crystal; symmetry; theory; remark; energy relative to the composition-weighted average of Ge2SiC and Sn2SiC in their Pmn21 forms [meV per atom]
Sn7GeSi4C4; No. 8; LAK; doubtful: it includes the strain energy of another functional's geometry; -1.997